First-principles data

Q: What does r2SCAN+rVV10 give for Na3PbIn3I8 (R-3m, #166)?
A: The 5p orbital population per I atom (occupied states) is 5.4 and the band center ε_5p − E_VBM of occupied I states is -2.24 eV.

Q: What does r2SCAN+U give for GeWO4 (C2/c)?
A: The 4s orbital population per Ge atom (occupied states) is 1.8, the band center ε_4s − E_VBM of occupied Ge states is -5.45 eV, the 4p orbital population per Ge atom (occupied states) is 0.9, the band center ε_4p − E_VBM of occupied Ge states is -5.19 eV, the 5d orbital population per W atom (occupied states) is 3.0 and the band center ε_5d − E_VBM of occupied W states is -5.45 eV.

Q: What does r2SCAN+U+rVV10 give for PbMnH2Cl8 (C2/m)?
A: The 6s orbital population per Pb atom (occupied states) is 2.0, the band center ε_6s − E_VBM of occupied Pb states is -6.14 eV, the 6p orbital population per Pb atom (occupied states) is 1.2, the 3d orbital population per Mn atom (occupied states) is 5.0, the band center ε_3d − E_VBM of occupied Mn states is -4.03 eV and the 1s orbital population per H atom (occupied states) is 0.5.

Q: What does r2SCAN give for La2Pt4Ga3Sb (P-4m2, #115)?
A: The 5p orbital population per Sb atom (occupied states) is 3.2 and the Sb 5p-band center vs. EF (occupied states) is -4.31 eV.